mBJ gives monoclinic ordered Si₀.₅Ge₀.₅O₂ [#14] (+2.25% isotropic strain within the (001) plane) an electron effective mass of 0.40 m0.